Calculated properties

Calculations on amorphous Ti₀.₅Ta₀.₃Zr₀.₂O₂.₁₅ with r2SCAN+rVV10 (remark: a learned potential made the glass) yield a high-frequency dielectric constant of 4.93 and a zero-frequency dielectric constant of 24.0.
Calculations on amorphous Si₀.₆Al₀.₂₇B₀.₁₃O₁.₈ with r2SCAN+rVV10 (remark: a learned potential made the glass) yield a high-frequency dielectric constant of 2.26 and a zero-frequency dielectric constant of 4.73.